Calculated properties

MoOF4* dissociation to MoF4* + O* on CO/Mo(110) with 10.7 CO species/nm², in-plane cell area 1.12 nm²
functional: harmonic transition-state theory on optB88-vdW//rev-vdW-DF2
remark: the same calculation in rev-vdW-DF2 missed its lab check on clean surfaces' barriers; the barrier may be far too high, as the path may not begin at the reactant's lowest pose; the saddle has no imaginary mode on a rigid slab; any barrier to entering the layer is left out; may be too fast, as any rise to the separated fragments isn't counted
log10 of the reactive uptake coefficient at 300 °C, excluding site blocking by the layer: -2.3

elementary step CH3CH2OH* → CH3CHOH* + H* on Ir(111) precovered with 1.9 cyclopentadienyl groups per nm², in-plane cell area 1.61 nm²
functional: harmonic transition-state theory on RPBE//rev-vdW-DF2
remark: the layer has a lower arrangement that the search missed; any barrier to entering the layer is left out
log10 of the reactive uptake coefficient at 300 °C, excluding site blocking by the layer: -11.8

the reaction HCOOH* → HCOO* + H* on Ru(0001) precovered with 1.3 chd per nm², 1.59 nm² cell, chd: 1,3-cyclohexadiene
functional: harmonic transition-state theory on optB88-vdW//rev-vdW-DF2
remark: the same calculation in rev-vdW-DF2 missed its lab check on clean surfaces' barriers; the search may have missed a lower arrangement of the layer; any barrier to entering the layer is left out
log10 of the reactive uptake coefficient at 300 °C, excluding site blocking by the layer: 0.0

the reaction CH3OH* → CH2OH* + H* on Rh(211) precovered with 2.8 CH2CHCH2 per nm², 1.07 nm² cell
functional: harmonic transition-state theory on optB88-vdW//rev-vdW-DF2
remark: the same calculation in rev-vdW-DF2 missed its lab check on clean surfaces' barriers; any barrier to entering the layer is left out
log10 of the reactive uptake coefficient at 300 °C, excluding site blocking by the layer: -4.6

the reaction Ti(CH3)Cl3* → Ti(CH3)Cl2* + Cl* on Al-terminated Al3Ti(110) precovered with 17.1 H per nm², 1.4 nm² cell
functional: harmonic transition-state theory on rev-vdW-DF2
remark: this method missed its lab check on clean surfaces' barriers; the search may have missed a lower arrangement of the layer; any barrier to entering the layer is left out; may be too fast, as any rise to the separated fragments isn't counted
log10 of the reactive uptake coefficient at 300 °C, excluding site blocking by the layer: 0.0

SiH3N(CH3)2* ⟶ N(CH3)2* + SiH3* on Co/Si-terminated CoSi(100) with a CH2CHCH2 areal density of 3.4 per nm², in-plane cell area 1.17 nm²
functional: harmonic transition-state theory on rev-vdW-DF2
remark: this method missed its lab check on clean surfaces' barriers; the layer rearranges into a higher form than its reference, and a lower one may exist; only an estimate, as no saddle converged; may be too fast, as any rise to the separated fragments isn't counted
log10 of the reactive uptake coefficient at 300 °C, excluding site blocking by the layer: -12.5

reaction Ni(iPr-amd)2* → Ni(iPr-amd)* + iPr-amd* on Al/Ni-terminated NiAl(110) precovered with 3.0 C2H5 per nm², 1.64 nm² cell, iPr-amd: N,N'-diisopropylacetamidinate
functional: harmonic transition-state theory on optB88-vdW//rev-vdW-DF2
remark: the same calculation in rev-vdW-DF2 missed its lab check on clean surfaces' barriers; the surface itself rearranges; any barrier to entering the layer is left out; DFT didn't follow the whole path; may be too fast, as any rise to the separated fragments isn't counted
log10 of the reactive uptake coefficient at 300 °C, excluding site blocking by the layer: 0.0

fragmentation of adsorbed WF6 into adsorbed WF5 and one fluorine adatom on the Si-terminated (112) face of tetragonal WSi2 with silicon predeposited at an areal density of 14.5 atoms/nm², in-plane cell area 1.24 nm²
functional: harmonic transition-state theory on optB88-vdW//rev-vdW-DF2
remark: the same calculation in rev-vdW-DF2 missed its lab check on clean surfaces' barriers; the search may have missed a lower arrangement of the layer; the saddle is mainly another motion than the bond's breaking; may be too fast, as any rise to the separated fragments isn't counted
log10 of the reactive uptake coefficient per gas-surface collision at T = 300 °C: -0.1

Si3H8* ⟶ SiH3SiH2* + SiH3* on Ni/Si-terminated NiSi(111) with a CO areal density of 8.6 per nm², in-plane cell area 1.16 nm²
functional: harmonic transition-state theory on r2SCAN+rVV10//rev-vdW-DF2
remark: the same calculation in rev-vdW-DF2 missed its lab check on clean surfaces' barriers; the barrier may be too high, as the path starts above the reactants' lowest state; the surface itself rearranges; the layer rearranges into a higher form than its reference, and a lower one may exist
log10 of the reactive uptake coefficient at 300 °C, excluding site blocking by the layer: -32.9

the reaction SiHCl3* → SiCl3* + H* on Si-terminated C54-TiSi2(111) precovered with 13.2 F per nm², 1.36 nm² cell
functional: harmonic transition-state theory on optB88-vdW//rev-vdW-DF2
remark: the same calculation in rev-vdW-DF2 missed its lab check on clean surfaces' barriers; the barrier may be too high, as the path starts above the reactants' lowest state; the surface itself rearranges; counts from the reactant's rearranged layer; the top may be too high, as its layer is in a higher form than the reactant's; the search may have missed a lower arrangement of the layer; may include a further rebuilding of the surface; the layer is metastable; may be too fast, as any rise to the separated fragments isn't counted
log10 of the reactive uptake coefficient at 300 °C, excluding site blocking by the layer: -18.1